First-principles data

a-In-Zn-O (cation ratio In:Zn = 1:3), O atom (bonded to 1 In and 2 Zn at 1.93 to 2.02 Å), defect-free, melt-quenched sample 6 / r2SCAN (remark: such values missed their lab check; a learned potential made the glass) / electric quadrupole coupling constant C_Q of the O-17 nucleus 2.31 MHz / EFG asymmetry parameter η 0.86
water attack facilitated by H₃PO₄(aq) on the SiN_x model cluster Si(NH₂)(OH)₂-NHSiH₃ with rupture of the Si–N bond, 3 extra explicit H2O, [etchant] = 1 M, associative pathway / PBE0-D3(BJ)/SMD//B3LYP-D4 (remark: this method missed its lab check; another of the molecules may react from a side branch more easily; ωB97M-V's Si-N barriers are far below those from measured etch rates) / largest free energy barrier at 25 °C measured from the reactants or any preceding minimum 38.8 kJ/mol / log₁₀(k_TST/s⁻¹) per bond (25 °C, [etchant] = 1 M) 6.0
hydroxylated (001) face of anatase-phase TiO₂ bearing 4.7 terminal OH groups per square nanometer, C atom (bonded to 3 H and C) of intact adsorbed EtOH, adsorption density 0.78 nm⁻² / r2SCAN+rVV10 (remark: the real surface's full reconstruction is left out) / C–H bond length 1.09 Å / d_C-C 1.51 Å / z − z(top heavy atom of the adsorbate-free surface) 1.8 Å
solid Fe(C5H4I)(C5H5) (C5H4I has SMILES Ic1cc[cH-]c1), molecular crystal, space group Pc, 4 formula units per primitive cell / rev-vdW-DF2 / mean distance between bonded iron and carbon atoms 2.034 Å / nearest C–H distance between neighboring molecules 2.55 Å / closest approach of carbon atoms in different molecules 3.24 Å / closest approach of iodine atoms in different molecules 3.86 Å / nearest Fe–C distance between neighboring molecules 4.23 Å
reaction Al(N(CH3)2)3* → Al(N(CH3)2)2* + N(CH3)2* on Al-terminated θ-CuAl2(001) precovered with 1.1 iPr-amd per nm², 1.83 nm² cell, iPr-amd: N,N'-diisopropylacetamidinate / rev-vdW-DF2 / Al-N bond length in the transition state (breaking bond) 3.19 Å / magnitude of the imaginary vibrational wavenumber at the saddle point, slab kept rigid 154 cm-1 / total net Bader charge of the adsorbed species in the TS geometry -1.43 e / ΔZPE‡ (forward) -0.06 eV
hexagonal lanthanum(III) oxide, vacancy-Y pair (V_O–Y_La), charge -1, spin 1/2, on the O site with 6 La at a mean 2.73 Å, about C1 symmetry, nucleus: La with 7 O at 2.31 to 2.76 Å, 3.96 Å from the atom with the most spin / HSE06 (remark: this charge is never the stable one; the defect's images may have set the spin's place; the isotropic part lacks core polarization) / ¹³⁹La Fermi contact hyperfine coupling 15.6 MHz / ¹³⁹La dipolar hyperfine term A_dip (A∥ = A_iso + 2A_dip) 0.30 MHz
aqueous cleavage of the Sn-O bond of Sn(CH3)(OH)2-OSn(OH)2CH3 (a cluster model of a tin-oxo resist) by HF2⁻ with NH4⁺, pathway with the new ligand coordinating to the metal first, 3 additional explicit waters, preformed etchant complex at 1 mol/L / ωB97M-V/SMD//B3LYP-D4 (remark: this method missed its lab check; the metal has fewer neighbors than in many solids, so may react far more easily than its film; the metal may hold too few waters; ωB97M-V's barriers on metals are below measured ones; forms with a further bridge, which can be much lower, were left out) / largest free energy barrier at 25 °C measured from the reactants or any preceding minimum 31.7 kJ/mol / log₁₀(k_TST/s⁻¹) per bond (25 °C, [preassociated etchant] = 1 M) 7.2
HF₂⁻ attack on a Si(OSiH₃)(OH)₂-OSiH₃ cluster representing SiO₂ with Si–O bond rupture in aqueous medium, 4 extra explicit H2O, [etchant] = 1 M, associative pathway / PBE0-D3(BJ)/SMD//B3LYP-D4 (remark: this method missed its lab check) / largest free energy barrier at 25 °C measured from the reactants or any preceding minimum 47.3 kJ/mol / log₁₀(k_TST/s⁻¹) per bond (25 °C, [etchant] = 1 M) 4.5
tantalum mononitride (P6̄2m, no. 189), Na-on-Ta substitution, most stable of the symmetry-inequivalent sites, chemical-potential limits from the pure elements or the onset of spontaneous vacancies, other compounds neglected / r2SCAN (remark: not checked against measurements; may not be converged with the cell's size) / defect formation energy of dissolved Na, Ta-rich chemical potentials, bulk Na reference 1.93 eV / defect formation energy of dissolved Na, N-rich chemical potentials, bulk Na reference -0.77 eV
germanium (Fd3̄m, no. 227), periodically ordered alloy containing 1 Zn_Ge per 16 Ge lattice sites, cell formula Ge₁₅Zn, SG F4̄3m, charge 0, shear plane (111), shear direction [112̄], other σ_ij = 0 / PBEsol / true (Cauchy) shear stress when sheared by 21% 4.18 GPa / true (Cauchy) shear stress when sheared by 24.5% 4.32 GPa / true (Cauchy) shear stress when sheared by 28% 4.26 GPa / true (Cauchy) shear stress when sheared by 31.5% 4.22 GPa / true (Cauchy) shear stress when sheared by 35% 4.04 GPa
hydroxylated α-Al₂O₃(11̄02) with terminal and bridging OH densities of 4.1 and 4.1 nm⁻² respectively, ordered monolayer of the aminosilane C12H29NSi (O-H* + R-SiMe2(NMe2) → O-SiMe2R* + HNMe2, R = octyl), 2.05 molecules/nm², 1 per cell / rev-vdW-DF2 (remark: not checked against measurements) / grafting energy per molecule from the vapour onto the ungrafted surface (favourable when negative) -1.45 eV / energy change per unit area on reaction of the gas with the uncoated surface (negative if energy is released) -3.0 eV/nm²
alpha-aluminum trifluoride, Se-on-F substitution / r2SCAN / d_min(Se–F), q = +1 2.13 Å / selenium displacement from the lattice site in the +1 charge state 1.02 Å / d_min(Se–Al), q = 0 2.30 Å / selenium displacement from the lattice site in the 0 charge state 0.80 Å / d_min(Se–Al), q = -1 2.23 Å / selenium displacement from the lattice site in the -1 charge state 0.81 Å